{"formula": "amorphous SiO2 with 4.1 OH per nm²", "case": "reaction O-H* + Ru(EtCp)(dmpd) → O-Ru(EtCp)* + Hdmpd (Ru(EtCp)(dmpd) = (2,4-dimethylpentadienyl)(ethylcyclopentadienyl)ruthenium) at a full inhibitor layer of acetic acid (bound by AcOH + OH* → C2H3O2* + H2O; 3.4 per nm²), less one molecule per cell,, 1.45 nm² cell, gas at 10 Pa", "xc": "transition-state theory on r²SCAN+rVV10", "remark": "not checked against measurements; one patch of a glass that a learned potential made; the slab has a lower form; with estimated vibrations", "lg(r_net / s⁻¹) per site, competing pathways excluded, T = 150 °C": -9.3, "lg(r_net / s⁻¹) per site, competing pathways excluded, T = 250 °C": -7.8, "lg(r_net / s⁻¹) per site, competing pathways excluded, T = 350 °C": -6.8}